* 4H-carborundum (P63mc, no. 186), B-N pair (B_C–N_C), 4H polytype, charge +1, spin 1/2, on the hexagonal site of C and the quasi-cubic site of C, about C1 symmetry, nucleus: Si with 3 C at 1.87 to 1.90 Å and 1 B at 2.00 Å, 2.0 Å from the atom with the most spin: DD-PBE0 on HSE06 geometries (remark: the isotropic part lacks core polarization) A_iso(²⁹Si) -22.5 MHz, axial spin-dipolar term b of the ²⁹Si A-tensor (A∥ = a_iso + 2b) -19.4 MHz
* diamond cubic Si (Fd-3m), Au on Si's site, charge +1, spin 1, about Cs symmetry, nucleus: Si with 4 Si at 2.34 to 2.36 Å, 3.88 Å from the atom with the most spin, mean of 2 alike: PBEsol on HSE06 geometries (remark: the ground state is unsure; the isotropic part lacks core polarization) A_iso(²⁹Si) -5.01 MHz, axial spin-dipolar term b of the ²⁹Si A-tensor (A∥ = a_iso + 2b) -1.81 MHz
* alpha-quartz silicon dioxide (P3221, no. 154), F-F pair (F_O–F_O), charge -1, spin 1/2, about C1 symmetry, nucleus: Si with 1 F at 1.65 Å, 2 O at 1.70 Å and 1 Si at 2.35 Å, part of the defect and with the most spin: r2SCAN on HSE06 geometries (remark: this charge is never the stable one; the isotropic part lacks core polarization) A_iso(²⁹Si) -589 MHz, axial spin-dipolar term b of the ²⁹Si A-tensor (A∥ = a_iso + 2b) -41.6 MHz
* β-trisilicon tetranitride, C on the N site, charge 0, spin 1/2, on the N site with 3 Si at a mean 1.73 Å, about C3h symmetry, nucleus: Si with 4 N at 1.73 to 1.74 Å, 3.38 Å from the atom with the most spin, mean of 6 alike: DD-PBE0 on HSE06 geometries (remark: the isotropic part lacks core polarization) A_iso(²⁹Si) 1.48 MHz, axial spin-dipolar term b of the ²⁹Si A-tensor (A∥ = a_iso + 2b) -0.53 MHz